Computed values

Within r²SCAN, YPt2In3 in P6/mmm, no. 191 is found to have a ρ × λ (worst axis) of 14.2 ×10⁻¹⁶ Ω m².